Calculated properties

HSE06 run on K2Cu2GeS4 (C222, No. 21) finished: ΔHf = -0.76 eV per atom
PBE run on LaPdAsO (P4/nmm, No. 129) finished: ΔHf = -1.90 eV per atom
r2SCAN+rVV10 run on lead iodide (Pnma, No. 62) finished: ΔHf = -0.69 eV per atom; vs expt.: PbI2 (CdI2 type, P-3m1): formation enthalpy = -41.85 kcal/mol (298 K)
PBE run on rock-salt strontium selenide (Fm-3m, No. 225) finished: ΔHf = -2.07 eV per atom; vs expt.: formation enthalpy = -395.8 kJ/mol (powder, 298.15 K, aqueous solution calorimetry)
r2SCAN+D4 run on ClO2 (P-1) finished: ΔHf = 0.14 eV per atom
r2SCAN run on Ru3P (I-4, No. 82) finished: ΔHf = -0.20 eV per atom
r2SCAN run on Mg3IrO6 (R-3) finished: ΔHf = -2.07 eV per atom
r2SCAN+D4 run on LiPO3 (Pbcm) finished: ΔHf = -2.45 eV per atom; vs expt.: LiPO3 (monoclinic, P2/c): formation enthalpy = -1254.8 kJ/mol (298 K)
r2SCAN run on BaBiF5 (P4/nmm, No. 129) finished: ΔHf = -3.31 eV per atom
r2SCAN run on spinel copper thiochromite finished: ΔHf = -0.89 eV per atom
PBE run on Ge(SeO3)2 (P21/c) finished: ΔHf = -1.03 eV per atom
r2SCAN run on Ba5Ge3 (I4/mcm) finished: ΔHf = -0.64 eV per atom